Relaxed structures from a DFT study of interstitial N near the interface of amorphous Al2O3 on amorphous InGa3Zn2O8

They can include metastable forms and reference structures, such as a clean host or a free molecule. Learned potentials proposed many of the starting structures, and made any amorphous part.

A periodic cell (Al52Ga30In10NO158Zn20, charge +1), relaxed in r2SCAN:
271
Lattice="11 0 0 0 11 0 0 0 25.3497" pbc="T T T"
O 7.889 9.322 0.191
In 2.606 3.965 0.293
O 0.319 9.967 0.261
Zn 7.367 0.187 0.672
Zn 3.613 0.785 0.666
O 8.875 5.512 0.739
O 5.739 7.2 0.777
Ga 9.605 9.143 0.944
Ga 3.556 7.349 0.993
Ga 5.763 5.26 1.095
O 3.81 5.478 1.101
O 5.825 3.212 1.169
O 1.629 7.858 1.227
N 7.903 5.784 1.448
In 0.194 6.353 1.442
Zn 0.009 2.993 1.521
O 9.039 3.135 1.519
O 0.29 1.089 1.662
O 2.935 2.406 1.656
O 3.317 10.233 1.732
Zn 1.467 9.869 1.874
O 8.931 10.577 2.131
O 6.217 0.398 2.218
O 9.851 7.81 2.384
O 0.421 4.561 2.523
Ga 6.027 2.163 2.631
O 3.949 7.908 2.765
O 5.868 5.565 2.991
Ga 10.24 0.489 3.076
Zn 8.348 6.611 3.242
Zn 8.806 3.689 3.327
Ga 2.772 2.101 3.442
Ga 5.581 7.349 3.436
O 7.214 8.107 3.4
Ga 3.816 9.951 3.463
O 0.349 9.954 3.554
In 7.222 10.13 3.569
O 0.952 6.807 3.822
O 7.314 2.515 3.882
O 4.616 2.577 3.868
Zn 4.64 4.597 3.986
Ga 10.754 8.207 3.99
O 2.798 0.435 4.109
O 9.961 1.963 4.214
Ga 1.178 4.873 4.171
Zn 2.803 7.204 4.325
O 8.748 5.215 4.455
O 5.337 9.864 4.472
O 1.707 3.009 4.595
O 3.008 5.27 4.744
O 2.852 9.009 5.02
O 8.655 10.766 4.957
Zn 1.536 10.48 5.129
Ga 8.268 1.591 5.205
O 4.96 7.298 5.213
Ga 5.382 2.47 5.606
O 10.005 8.05 5.624
O 5.841 4.26 5.693
Zn 10.687 2.912 5.879
O 0.468 4.734 5.907
Ga 4.477 8.934 6.027
O 6.587 1.175 6.06
In 7.746 4.951 6.352
Zn 4.749 5.894 6.433
O 8.743 2.868 6.516
In 2.38 3.896 6.606
Zn 10.688 6.383 6.636
In 9.107 9.629 6.709
O 0.494 10.343 6.682
O 3.96 2.442 6.78
O 4.461 10.51 7.055
O 7.068 9.224 7.221
O 1.325 7.099 7.44
Ga 6.256 10.85 7.352
O 0.919 2.45 7.461
O 9.149 5.801 7.541
O 6.261 6.09 7.644
Ga 0.832 8.784 7.749
Zn 1.5 0.58 7.818
O 3.613 5.121 7.788
O 4.152 8.114 7.847
O 8.883 0.285 8.099
Ga 4.434 1.948 8.489
In 8.035 2.211 8.501
O 10.097 8.858 8.471
O 6.12 1.185 8.687
Zn 2.859 6.753 8.71
In 6.163 7.874 8.794
Ga 3.825 9.837 8.768
O 7.112 4.034 8.922
Ga 5.418 4.873 8.932
O 1.962 9.65 8.863
O 3.142 0.793 8.985
Ga 0.349 2.755 9.239
Zn 8.775 5.136 9.294
O 9.624 3.244 9.538
O 4.525 3.329 9.691
O 5.475 9.724 9.671
O 0.23 0.911 9.769
O 1.627 3.967 9.799
Ga 9.594 10.933 9.803
Ga 9.495 7.917 9.921
O 4.865 6.33 9.978
O 7.769 7.34 9.99
Zn 1.88 0.096 10.427
O 10.047 6.244 10.409
Zn 6.31 0.238 10.574
O 8.2 1.001 10.572
O 2.075 6.977 10.583
Ga 3.086 3.363 10.83
O 9.815 9.479 10.996
In 0.768 5.427 11.154
O 3.006 9.813 11.276
O 2.466 1.784 11.563
In 9.152 2.566 11.674
Zn 7.891 6.305 11.741
Ga 4.484 6.362 11.781
Ga 2.22 8.302 11.889
O 0.004 3.527 11.965
O 3.525 4.697 12.043
O 5.324 1.027 12.05
O 8.223 4.439 12.132
O 6.125 6.871 12.43
Zn 3.697 0.153 12.518
O 10.313 1.078 12.837
Ga 1.095 1.552 12.83
Ga 9.885 9.098 12.847
O 3.523 7.478 12.96
O 8.544 7.821 12.968
O 0.667 8.33 12.996
O 0.648 5.639 13.271
Ga 6.197 1.855 13.399
O 1.985 0.045 13.487
Ga 6.783 8.225 13.54
O 8.043 2.104 13.621
O 5.999 3.666 13.656
Al 0.08 4.049 13.68
Zn 4.121 4.122 13.755
Al 7.84 4.072 13.824
O 6.601 10.022 13.758
O 1.308 2.853 14.077
Al 0.741 7.05 14.266
O 9.75 10.011 14.436
Ga 9.471 0.927 14.593
O 9.574 4.015 14.586
O 7.532 5.581 14.787
Al 3.783 7.486 14.809
O 4.246 5.69 15
O 5.544 1.341 15.103
O 5.814 7.596 15.084
O 3.414 9.291 15.064
Al 2.04 10.45 15.128
O 2.132 6.776 15.252
O 10.379 7.261 15.324
Al 6.514 10.828 15.296
O 3.329 3.414 15.492
Al 5.915 5.768 15.617
Al 8.821 6.468 15.716
Al 1.49 2.493 15.845
O 8.106 0.348 15.902
O 10.584 1.885 15.896
Al 2.595 5.114 15.868
Al 9.998 8.971 15.938
O 2.33 0.935 16.02
O 0.727 9.624 16.034
Al 4.837 2.681 16.148
O 0.893 4.264 16.133
O 8.318 8.193 16.069
Al 9.906 3.562 16.392
O 5.879 4.101 16.474
O 5.796 9.791 16.503
Al 6.647 8.196 16.715
Al 4.128 9.354 16.705
O 8.188 2.847 16.923
O 9.078 5.168 16.924
O 4.131 7.64 16.979
O 6.772 6.348 17.17
Al 7.415 4.392 17.341
Al 8.077 1.192 17.464
O 4.394 1.905 17.628
O 2.738 5.301 17.606
O 2.966 10.168 17.626
O 1.641 2.501 17.798
Al 1.217 9.587 17.769
Al 2.768 0.99 17.898
Al 2.984 6.971 18.133
O 10.291 9.077 18.111
O 10.395 3.437 18.239
Al 1.29 4.326 18.216
O 1.506 7.926 18.244
O 6.648 0.589 18.318
O 6.98 8.524 18.436
O 9.463 0.787 18.491
O 0.993 0.172 18.591
Al 0.029 1.78 18.556
O 0.229 5.7 18.617
Al 7.373 6.826 18.906
Al 9.585 5.022 18.993
Al 10.868 7.402 18.983
O 7.644 4.705 19.074
O 9.106 6.827 19.123
Al 5.219 1.499 19.161
Al 9.566 10.214 19.341
Al 6.5 10.031 19.354
O 3.506 0.878 19.645
O 4.859 9.304 19.634
O 3.603 6.792 19.752
O 2.018 4.22 19.99
O 6.077 6.391 20.03
O 6.044 2.855 20.079
O 8.071 10.028 20.232
O 0.566 1.862 20.276
Al 6.248 4.654 20.439
Al 1.105 0.11 20.472
O 5.799 0.393 20.596
Al 5.034 7.779 20.608
O 2.221 9.694 20.581
Al 3.074 5.456 20.743
O 0.299 7.445 20.713
Al 3.903 10.415 20.664
O 9.882 4.691 20.767
O 10.555 10.277 20.77
Al 1.467 3.021 21.183
O 4.505 4.575 21.337
Al 6.62 1.746 21.403
Al 1.873 8.107 21.53
Al 0.247 5.771 21.581
O 6.397 8.445 21.61
O 8.321 2.154 21.87
O 7.297 4.781 21.941
O 2.01 6.246 21.891
O 3.743 8.193 21.869
Al 7.745 9.437 21.875
Al 8.865 3.911 21.983
O 2.842 2.366 22.135
O 1.142 0.331 22.272
O 0.727 4.033 22.376
O 4.035 10.884 22.492
Al 4.248 3.328 22.559
Al 10.769 10.108 22.575
O 9.249 8.96 22.717
O 5.726 2.371 22.794
O 7.21 10.952 22.854
Al 2.605 0.805 23.012
O 10.304 6.011 23.069
O 0.958 8.783 23.06
Al 8.52 1.149 23.369
Al 6.72 5.678 23.375
O 5.179 6.374 23.469
Al 4.342 7.869 23.459
Al 5.482 10.756 23.529
Al 9.474 7.424 23.616
O 9.349 3.712 23.723
O 10.062 0.418 23.811
Al 0.063 4.269 23.966
O 7.77 6.996 24.014
O 5.505 9.097 24.138
O 4.102 3.423 24.318
O 6.723 4.376 24.637
O 3.03 7.995 24.637
O 2.183 0.668 24.684
Al 5.742 2.627 24.705
O 7.655 1.795 24.804
Al 1.205 8.435 24.813
O 5.252 0.849 24.918
O 0.515 2.731 24.955
Al 6.72 8.119 24.99
Al 0.444 0.853 25.138
O 10.386 7.742 25.117
O 0.991 5.239 25.159
Ga 8.316 3.543 25.262

A periodic cell (Al52Ga30In10NO158Zn20, charge +1), relaxed in r2SCAN:
271
Lattice="11 0 0 0 11 0 0 0 25.3497" pbc="T T T"
O 7.848 9.324 0.239
O 0.281 9.929 0.283
In 2.466 3.904 0.476
Zn 7.385 0.189 0.677
Zn 3.59 0.675 0.663
O 5.66 7.194 0.84
Ga 5.593 5.217 0.93
O 8.217 6.061 0.946
Ga 3.45 7.336 0.991
Ga 9.576 9.102 0.976
O 5.828 3.153 1.13
O 3.729 5.458 1.126
O 1.552 7.782 1.226
In 0.121 6.241 1.425
O 8.974 3.454 1.573
O 0.251 1.054 1.72
O 3.023 2.279 1.674
Zn 10.821 2.93 1.748
O 3.324 10.104 1.712
N 8.985 5.727 1.841
Zn 1.464 9.789 1.858
O 8.935 10.604 2.138
O 6.21 0.368 2.21
O 0.927 4.409 2.352
O 9.928 7.943 2.429
Ga 6.035 2.126 2.613
O 6.073 5.39 2.803
O 3.979 7.811 2.752
Ga 10.269 0.393 3.168
Zn 8.106 4.344 3.217
Ga 5.7 7.229 3.163
O 7.296 8.075 3.234
Ga 3.876 9.861 3.434
Ga 2.848 2.032 3.457
In 7.267 10.109 3.538
O 0.483 9.948 3.607
O 7.375 2.602 3.779
O 1.01 6.708 3.829
O 4.671 2.573 3.862
Ga 10.944 8.194 3.945
Zn 4.794 4.6 3.966
O 2.94 0.369 4.127
Ga 1.327 4.773 4.118
Zn 8.52 7.067 4.213
O 10.092 1.877 4.265
Zn 2.888 7.115 4.302
O 5.408 9.81 4.432
O 1.81 2.927 4.636
O 3.129 5.203 4.723
O 8.632 5.314 4.786
O 8.702 10.771 4.92
O 2.934 8.916 4.996
Ga 8.348 1.67 5.084
O 5.147 7.204 5.065
Zn 1.687 10.453 5.173
O 9.885 7.977 5.453
Ga 5.412 2.461 5.6
O 5.886 4.237 5.694
O 0.538 4.685 5.841
O 6.649 1.167 5.938
Zn 10.734 2.88 5.855
Ga 4.604 8.827 5.939
Zn 4.8 5.893 6.38
O 8.795 2.812 6.534
In 2.436 3.843 6.598
In 7.751 4.862 6.625
Zn 10.724 6.274 6.643
O 0.532 10.244 6.646
In 9.196 9.658 6.688
O 4.011 2.399 6.783
O 4.516 10.444 6.955
O 7.137 9.226 7.164
Ga 6.294 10.845 7.211
O 1.392 7.031 7.359
O 0.959 2.418 7.474
O 9.253 5.785 7.688
O 6.266 6.102 7.662
Ga 0.898 8.699 7.744
Zn 1.469 0.529 7.825
O 3.672 5.092 7.758
O 4.211 8.062 7.765
O 9.002 0.238 8.144
O 10.147 8.704 8.37
Ga 4.486 1.912 8.487
In 8.095 2.141 8.494
O 6.172 1.131 8.608
Zn 2.906 6.711 8.702
Ga 3.873 9.814 8.657
O 7.145 4.005 8.779
In 6.199 7.886 8.784
O 2.016 9.606 8.826
O 3.192 0.738 8.929
Ga 5.411 4.862 8.909
Ga 0.396 2.736 9.245
Zn 8.861 5.067 9.41
O 9.661 3.198 9.573
O 5.467 9.698 9.648
O 4.569 3.299 9.687
O 0.292 0.889 9.775
O 1.644 3.967 9.815
Ga 9.523 7.879 9.867
Ga 9.629 10.958 9.881
O 4.855 6.314 9.967
O 7.783 7.378 9.997
Zn 1.963 0.074 10.401
Zn 6.314 0.211 10.541
O 10.034 6.249 10.535
O 8.204 1.012 10.578
O 2.052 6.965 10.555
Ga 3.117 3.355 10.823
O 9.857 9.449 10.957
In 0.782 5.402 11.214
O 3.026 9.784 11.285
O 2.488 1.766 11.516
In 9.183 2.584 11.713
Zn 7.921 6.345 11.747
Ga 4.496 6.363 11.777
Ga 2.21 8.284 11.868
O 5.333 1.016 12.022
O 3.541 4.693 12.033
O 0.02 3.542 12.059
O 8.179 4.443 12.082
O 6.13 6.894 12.416
Zn 3.714 0.129 12.52
O 10.311 1.033 12.789
Ga 1.089 1.539 12.767
Ga 9.894 9.105 12.829
O 3.514 7.47 12.945
O 8.536 7.851 12.977
O 0.663 8.336 12.989
O 0.706 5.65 13.308
Ga 6.196 1.855 13.375
O 1.99 0.039 13.462
Ga 6.771 8.249 13.534
O 8.042 2.102 13.605
O 5.994 3.668 13.637
Al 0.177 4.068 13.844
Zn 4.112 4.12 13.755
Al 7.827 4.099 13.793
O 6.578 10.044 13.753
O 1.383 2.778 14.029
Al 0.739 7.079 14.28
O 9.731 10.022 14.422
Ga 9.461 0.93 14.569
O 9.541 4.026 14.558
O 7.512 5.61 14.763
Al 3.775 7.511 14.789
O 4.223 5.708 14.984
O 5.532 1.363 15.089
O 5.786 7.622 15.072
O 3.411 9.311 15.066
Al 2.038 10.472 15.108
O 2.13 6.836 15.275
O 10.363 7.287 15.325
Al 6.497 10.847 15.293
O 3.323 3.436 15.498
Al 5.895 5.795 15.599
Al 8.798 6.498 15.7
Al 1.518 2.51 15.802
O 0.851 4.301 15.845
Al 2.562 5.144 15.836
O 8.09 0.368 15.898
O 10.569 1.907 15.859
Al 9.98 9.001 15.937
O 2.335 0.948 16.021
O 0.717 9.66 16.015
Al 4.831 2.7 16.142
O 8.293 8.219 16.064
Al 9.857 3.57 16.353
O 5.862 4.129 16.452
O 5.778 9.815 16.501
Al 6.623 8.22 16.716
Al 4.112 9.367 16.713
O 8.161 2.874 16.932
O 9.048 5.188 16.906
O 4.127 7.656 17.006
O 6.743 6.377 17.155
Al 7.381 4.426 17.335
Al 8.052 1.214 17.458
O 4.394 1.946 17.636
O 2.659 5.305 17.584
O 2.966 10.2 17.638
O 1.634 2.575 17.747
Al 1.212 9.632 17.747
Al 2.767 1.029 17.89
Al 2.944 6.982 18.121
O 10.269 9.127 18.081
O 10.41 3.478 18.173
O 1.484 7.966 18.21
O 6.625 0.627 18.323
Al 1.283 4.344 18.321
O 6.935 8.552 18.442
O 9.447 0.82 18.476
Al 0.011 1.811 18.517
O 0.99 0.224 18.563
O 0.213 5.739 18.57
Al 9.558 5.066 18.929
Al 7.34 6.849 18.902
Al 10.844 7.446 18.934
O 7.6 4.778 19.061
O 9.084 6.872 19.068
Al 5.214 1.562 19.186
Al 9.537 10.245 19.331
Al 6.471 10.076 19.359
O 3.486 0.946 19.649
O 4.824 9.367 19.652
O 3.542 6.807 19.754
O 6.019 2.933 20.104
O 1.967 4.251 20.051
O 6.044 6.45 20.054
O 0.549 1.906 20.237
O 8.043 10.056 20.225
Al 1.075 0.155 20.458
Al 6.229 4.715 20.474
O 5.8 0.481 20.62
Al 4.983 7.833 20.612
O 2.197 9.744 20.582
O 9.878 4.7 20.661
O 0.277 7.506 20.658
Al 3.866 10.487 20.659
Al 3.018 5.505 20.798
O 10.53 10.321 20.754
Al 1.374 3.047 21.234
O 4.452 4.632 21.393
Al 6.613 1.857 21.451
Al 0.131 5.843 21.528
Al 1.816 8.149 21.522
O 6.317 8.541 21.634
O 1.887 6.254 21.916
O 3.678 8.171 21.878
Al 7.698 9.503 21.878
O 8.3 2.302 21.968
O 7.268 4.868 21.979
Al 8.947 4.188 22.097
O 2.764 2.44 22.208
O 1.097 0.392 22.258
O 0.513 4.002 22.407
O 3.993 10.918 22.482
Al 4.173 3.41 22.644
Al 10.726 10.158 22.571
O 9.2 9.042 22.71
O 5.67 2.459 22.84
O 9.897 6.056 22.777
O 7.181 0.009 22.873
Al 2.559 0.832 23.03
O 0.904 8.815 23.041
Al 8.502 1.216 23.388
Al 6.647 5.77 23.378
O 5.066 6.362 23.536
Al 4.265 7.878 23.481
Al 5.449 10.729 23.505
Al 9.339 7.476 23.577
O 10.034 0.453 23.842
O 9.307 3.818 23.879
O 7.631 7.126 23.958
Al 0.071 4.051 24.082
O 5.431 9.095 24.176
O 4.022 3.434 24.414
O 2.942 7.996 24.637
O 2.14 0.614 24.695
Al 5.626 2.559 24.727
O 6.668 4.54 24.733
O 7.621 1.826 24.844
Al 1.11 8.39 24.794
O 5.207 0.802 24.899
O 10.325 7.708 25.047
O 0.498 2.653 25.09
O 0.949 5.224 25.057
Al 6.651 8.143 25.063
Al 0.416 0.804 25.215
Ga 8.189 3.571 25.32

A periodic cell (Al52Ga30In10NO158Zn20, charge +1), relaxed in r2SCAN:
271
Lattice="11 0 0 0 11 0 0 0 25.3497" pbc="T T T"
O 7.862 9.317 0.227
In 2.571 3.969 0.274
O 0.302 9.972 0.264
Zn 7.316 0.196 0.639
Zn 3.611 0.807 0.657
O 5.643 7.244 0.776
N 7.839 5.306 0.93
Ga 3.562 7.379 0.984
Ga 9.589 9.162 0.982
O 5.864 3.256 1.143
Ga 5.697 5.297 1.108
O 3.766 5.485 1.108
O 1.631 7.876 1.237
Zn 0 3.029 1.505
O 9.049 3.133 1.537
In 0.181 6.388 1.502
O 8.62 5.988 1.566
O 0.313 1.118 1.65
O 2.955 2.427 1.65
O 3.331 10.26 1.739
Zn 1.481 9.9 1.852
O 8.95 10.618 2.142
O 6.227 0.438 2.224
O 9.93 7.923 2.463
Ga 6.075 2.211 2.614
O 0.41 4.581 2.561
O 3.964 7.928 2.772
O 5.922 5.588 2.974
Ga 10.271 0.53 3.067
Zn 8.841 3.734 3.333
O 7.251 8.141 3.283
Ga 2.821 2.126 3.435
Ga 5.622 7.372 3.388
Ga 3.852 9.966 3.459
In 7.255 10.167 3.549
O 0.432 10.044 3.584
Zn 8.529 6.839 3.653
O 7.343 2.549 3.892
O 4.657 2.621 3.85
O 0.999 6.832 3.857
Zn 4.697 4.634 3.994
Ga 10.892 8.303 4.02
O 2.899 0.475 4.145
O 9.991 1.976 4.231
Ga 1.222 4.883 4.183
Zn 2.859 7.214 4.327
O 8.763 5.218 4.519
O 5.383 9.863 4.46
O 1.75 3.021 4.594
O 3.052 5.282 4.757
O 2.888 9.027 5.021
O 8.666 10.775 4.973
Ga 8.296 1.605 5.201
O 5.032 7.31 5.191
Zn 1.625 10.551 5.163
O 9.91 8.009 5.524
Ga 5.404 2.482 5.592
O 5.859 4.272 5.706
Zn 10.709 2.922 5.883
O 0.5 4.735 5.915
Ga 4.522 8.937 6.012
O 6.611 1.193 6.061
In 7.75 4.923 6.423
Zn 4.762 5.919 6.421
O 8.774 2.86 6.533
In 2.408 3.887 6.606
Zn 10.695 6.383 6.617
In 9.123 9.619 6.703
O 0.511 10.312 6.661
O 3.989 2.442 6.775
O 4.484 10.513 7.043
O 7.081 9.226 7.218
Ga 6.277 10.857 7.332
O 1.351 7.095 7.396
O 0.937 2.442 7.464
O 9.175 5.814 7.561
O 6.265 6.112 7.647
Ga 0.864 8.771 7.749
Zn 1.48 0.565 7.837
O 3.637 5.123 7.782
O 4.162 8.118 7.833
O 8.915 0.266 8.115
O 10.117 8.796 8.424
Ga 4.455 1.944 8.483
In 8.051 2.192 8.499
O 6.136 1.172 8.688
Zn 2.874 6.752 8.701
O 7.126 4.036 8.839
In 6.169 7.881 8.801
Ga 3.84 9.844 8.75
Ga 5.418 4.877 8.914
O 1.974 9.658 8.86
O 3.158 0.792 8.979
Ga 0.362 2.758 9.24
Zn 8.802 5.124 9.305
O 9.631 3.237 9.54
O 4.546 3.326 9.688
O 5.472 9.718 9.681
O 0.248 0.912 9.769
O 1.641 3.968 9.796
Ga 9.603 10.948 9.828
Ga 9.507 7.904 9.896
O 4.868 6.327 9.975
O 7.779 7.344 9.988
Zn 1.909 0.109 10.434
O 10.053 6.241 10.426
Zn 6.307 0.234 10.576
O 8.202 1.006 10.579
O 2.072 6.984 10.566
Ga 3.102 3.36 10.825
O 9.833 9.47 10.973
In 0.784 5.426 11.157
O 3.01 9.811 11.285
O 2.473 1.786 11.565
In 9.157 2.571 11.68
Zn 7.897 6.314 11.738
Ga 4.487 6.36 11.78
Ga 2.22 8.299 11.884
O 5.32 1.025 12.049
O 0.008 3.531 11.963
O 3.524 4.697 12.039
O 8.212 4.44 12.117
O 6.125 6.875 12.423
Zn 3.705 0.138 12.536
O 10.315 1.077 12.827
Ga 1.099 1.55 12.83
Ga 9.887 9.095 12.832
O 3.518 7.471 12.956
O 8.538 7.83 12.959
O 0.665 8.327 12.989
O 0.655 5.638 13.272
Ga 6.193 1.856 13.397
O 1.985 0.043 13.492
Ga 6.777 8.229 13.536
O 8.04 2.103 13.615
O 5.994 3.668 13.645
Al 0.083 4.05 13.682
Zn 4.112 4.12 13.756
Al 7.833 4.076 13.813
O 6.585 10.024 13.754
O 1.306 2.85 14.076
Al 0.736 7.051 14.265
O 9.745 10.013 14.419
Ga 9.464 0.927 14.586
O 9.568 4.014 14.573
O 7.525 5.586 14.773
Al 3.775 7.484 14.808
O 4.237 5.688 14.998
O 5.537 1.344 15.1
O 5.802 7.597 15.077
O 3.401 9.287 15.066
Al 2.03 10.449 15.135
O 2.124 6.776 15.254
O 10.367 7.263 15.314
Al 6.502 10.827 15.294
O 3.321 3.414 15.491
Al 5.909 5.767 15.609
Al 8.809 6.47 15.712
Al 1.48 2.491 15.845
O 8.099 0.342 15.894
O 10.575 1.884 15.887
Al 2.585 5.113 15.869
Al 9.985 8.975 15.922
O 2.319 0.935 16.023
O 0.71 9.628 16.036
Al 4.827 2.68 16.149
O 0.88 4.262 16.123
O 8.307 8.199 16.057
Al 9.898 3.562 16.385
O 5.873 4.1 16.464
O 5.78 9.789 16.496
Al 6.636 8.197 16.707
Al 4.114 9.348 16.71
O 8.181 2.841 16.911
O 9.069 5.165 16.909
O 4.122 7.634 16.984
O 6.77 6.349 17.154
Al 7.412 4.388 17.329
Al 8.068 1.187 17.458
O 4.382 1.904 17.626
O 2.723 5.296 17.608
O 2.946 10.165 17.622
O 1.626 2.501 17.802
Al 1.197 9.585 17.774
Al 2.755 0.987 17.903
Al 2.97 6.967 18.137
O 10.28 9.075 18.119
O 10.38 3.435 18.237
Al 1.276 4.325 18.223
O 1.493 7.922 18.239
O 6.637 0.583 18.305
O 6.969 8.523 18.426
O 9.447 0.782 18.49
O 0.976 0.172 18.598
Al 0.011 1.778 18.56
O 0.212 5.698 18.61
Al 7.359 6.825 18.897
Al 9.572 5.019 19
Al 10.853 7.399 18.981
O 7.636 4.701 19.059
O 9.091 6.823 19.119
Al 5.209 1.489 19.156
Al 6.485 10.026 19.349
Al 9.548 10.208 19.345
O 3.5 0.866 19.639
O 4.843 9.294 19.628
O 3.577 6.787 19.76
O 1.989 4.224 20
O 6.046 6.383 19.997
O 6.036 2.846 20.067
O 8.053 10.016 20.231
O 0.534 1.86 20.284
Al 6.235 4.648 20.414
Al 1.072 0.108 20.483
O 5.796 0.379 20.583
Al 5.017 7.771 20.603
O 2.19 9.693 20.576
O 0.285 7.443 20.711
Al 3.877 10.397 20.662
O 9.874 4.694 20.775
Al 3.054 5.452 20.756
O 10.524 10.272 20.784
Al 1.424 3.028 21.19
O 4.489 4.563 21.339
Al 6.615 1.733 21.391
Al 1.851 8.109 21.534
Al 0.23 5.782 21.593
O 6.391 8.421 21.604
O 8.301 2.178 21.886
O 7.29 4.819 21.891
O 1.995 6.253 21.904
O 3.724 8.217 21.857
Al 7.726 9.432 21.878
Al 8.842 3.936 22.001
O 2.801 2.351 22.112
O 1.116 0.316 22.281
O 0.707 4.047 22.394
Al 4.215 3.296 22.539
O 4.012 10.88 22.487
Al 10.739 10.1 22.59
O 9.212 8.944 22.747
O 5.66 2.29 22.761
O 7.208 10.96 22.842
Al 2.583 0.8 23.007
O 10.288 6.028 23.081
O 0.923 8.772 23.07
Al 6.658 5.661 23.339
Al 8.509 1.167 23.38
O 5.147 6.415 23.456
Al 4.321 7.912 23.452
Al 5.473 10.789 23.51
Al 9.436 7.413 23.66
O 10.047 0.424 23.815
O 9.319 3.749 23.751
Al 0.031 4.293 23.981
O 7.738 6.936 24.084
O 5.507 9.123 24.122
O 4.04 3.377 24.299
O 6.608 4.262 24.428
O 3.009 8.027 24.631
O 2.174 0.664 24.684
Al 5.719 2.638 24.664
O 7.654 1.803 24.812
Al 1.184 8.437 24.824
O 5.259 0.851 24.928
O 0.525 2.747 24.945
Al 6.684 8.121 25.007
Al 0.436 0.864 25.132
O 0.933 5.255 25.203
O 10.346 7.73 25.166
Ga 8.244 3.593 25.283
